| formula | symmetry | case | functional | remark | specific surface energy [J m-2] | expt. |
|---|---|---|---|---|---|---|
| InScO3 | C2/m | (100) surface, 11.5 Å thick film | MACE-MPA-0 (machine-learned potential) | - | 0.88 | - |
| NaFeAs | P4/nmm | (100) surface, 9.8 Å film | PBE | doubtful | 0.99 | - |
| HAlO2 | Pa-3 | (001) surface, 11.9 Å film | r2SCAN | doubtful: it includes the strain energy of another functional's geometry | 0.94 | HAlO2 (boehmite, Cmcm): mean surface energy = 0.5 J/m² (surface enthalpy) |
| cubic cadmium fluoride | - | (111) surface, 15.9 Å thick film | PBE | - | 0.32 | - |
| Fe3Ni2 | Immm | (001) surface, 19.7 Å thick film | MEAM (force field) | - | 2.19 | - |
| Pb4SnSe4Te | R3m | (11-20) surface, 8.7 Å film | PBEsol | - | 0.35 | - |
| MnSbS2Br | C2/m | (010) surface, 7.6 Å thick film | PET-OMat-S (machine-learned potential) | - | 0.25 | - |
| platinum dibismuthide (PtBi2) | I4/mmm | (100) surface, 8.5 Å thick film | LDA (VWN) | doubtful: it includes the strain energy of another functional's geometry | 0.76 | - |
| NbWMo | Fmm2 | (100) surface, 8.0 Å thick film | PBE | - | 3.26 | - |
| Al2GaP2As | Imm2 | (010) surface, 7.9 Å thick film | RPBE+D3 | doubtful: it includes the strain energy of another functional's geometry | 0.97 | - |
| ordered AlP0.2As0.8 | R3m | (11-20) surface, 4.0 Å thick film | PET-MAD-S 1.6 (machine-learned potential) | - | 0.69 | - |
| ordered Ge0.5Si0.5O2 | C2 | (001) surface, 6.3 Å thick film | rigid-ion Morse (force field) | doubtful | 1.76 | - |
| PbTi3 | P6_3/mmc | (0001) surface, 9.4 Å thick film | LDA | - | 1.64 | - |
| rock-salt LiBr | Fm-3m | (001) surface, 13.5 Å film | SCAN | doubtful: it includes the strain energy of another functional's geometry | 0.16 | - |
| ordered In0.5Ga0.5As0.5Sb0.5 | P3m1 | (11-20) surface, 6.4 Å thick film | PBEsol | - | 0.38 | - |
| ordered W0.25Mo0.75N | P-6m2 | (11-20) surface, 4.3 Å thick film | PBEsol | - | 2.75 | - |
| L10 iron platinum | P4/mmm | (101) surface, 6.5 Å thick film | PBEsol | - | 2.10 | - |
| CdMnTe2 | P3m1 | (11-20) surface, 6.8 Å thick film | MACE-MPA-0 (machine-learned potential) | not the ground state | 0.25 | - |
| alpha′-Ag3In | Pm-3m | (111) surface, 9.6 Å thick film | r2SCAN | doubtful: it includes the strain energy of another functional's geometry | 0.69 | - |
| TaVNbWO8 | Imm2 | (100) surface, 10.0 Å thick film | WC | doubtful: it includes the strain energy of another functional's geometry | 1.32 | - |
| TiNiGe2 | Pmn21 | (110) surface, 9.8 Å film | LDA | doubtful: it includes the strain energy of another functional's geometry | 1.04 | - |
| PtPdSi2 | P2_1/m | (001) surface, 6.1 Å thick film | MACE-MPA-0 (machine-learned potential) | - | 1.27 | - |
| BAlN2 | Pmn2_1 | (010) surface, 15.1 Å thick film | PET-MAD-S 1.6 (machine-learned potential) | - | 6.06 | - |
| FeB-type hafnium monosilicide | - | (100) surface, 6.9 Å thick film | PBE | - | 2.39 | - |